Simulation summary

We ran r2SCAN on an O vacancy (charge +1; the missing O was bonded to 1 In and 2 Zn; nearest metals In at 1.9 Å, Zn at 2.4 Å, Zn at 2.7 Å, Ga at 3.2 Å and Ga at 3.4 Å) in low-density amorphous InGaZnO4 (4.75 g/cm³) (remark: not checked against measurements; a learned potential made the glass; this form is never the stable one in HSE06) and found that its RMS field spread σB of the whole In, Ga and H EPR hyperfine pattern about its center of gravity is 468.7 mT, its standard deviation of the full EPR spectrum due to In, Ga and H hyperfine splittings excluding the largest-contributing nucleus is 28.8 mT and its spin PR (fraction of the ~170-atom supercell) is 0.029.